First-principles data

| Compound | Case | Functional | Remark | Segregation energy from a substitutional site in bulk Rh (negative if bound) (most stable site) [eV] |
|---|---|---|---|---|
| Nb at the Σ3 (112)[1-10] symmetric tilt grain boundary in fcc Rh | one solute atom per 0.71 nm² | RPBE | the same calculation in r2SCAN missed its lab check | 0.08 |